First-principles data

* AgAsTeO6 [P-31c, No. 163], holes: HSE06+SOC highest power factor over relaxation time (900 K) 72 ×10¹⁰ W/(m K² s)